Calculated properties

LiTmF₄ (No. 88) by r²SCAN → cell volume per atom 11 Å3/atom
Rb₂Na₄O₃ (No. 166) by r2SCAN+rVV10 → theoretical density 3.11 g cm⁻³, cohesive energy 2.90 eV atom⁻¹
Ge₂SiO₆ (No. 43) by GGA-PBE → magnetic moment 0.0 μ_B/atom
MnNiP (No. 123) by r2SCAN+rVV10 → cell volume per atom 15 Å3/atom